First-principles data

DFT-r2SCAN predicts that rutile MgF2 (at 10 GPa) has a lattice constant a of 4.480 angstrom, a lattice parameter c of 2.969 angstrom, a crystal density of 3.472 g/cm3, an average nearest-neighbour interatomic distance of 1.912 angstrom, a shortest Mg nearest-neighbour distance of 1.912 angstrom and a longest Mg–neighbour distance in the first coordination sphere of 1.944 angstrom. In experiments on MgF2 (P42/mnm) at ambient pressure, the density is 3.148 g/cm³ (theoretical density). In experiments on MgF2 (sellaite, rutile type, P42/mnm) at ambient pressure, a = 4.61, c = 3.06 Å. SevenNet-0 (machine-learned potential) gives MnTi2SnO6 in R3, #146 ((0001) plane strained biaxially by +0.5%) a volume per atom of 12 Å³/atom.